ωB97M-V//r²SCAN+rVV10 gives the etch step (*NH)3SiF + HCl(g) → (*NH)2SiClF + *NH2 (HCl breaking the Si-N back bond; NH in place of three of the site's O neighbours) on α-cristobalite SiO2(101) with 4.9 single silanols per nm² (1.63 nm² cell) (remark: not checked against measurements) an adsorption energy before reaction (negative if bound) of -0.44 eV, a reaction energy (from the separated reactants to the product) of 0.18 eV and a reaction energy (from the separated reactants to the product, at the best site found) of -0.16 eV.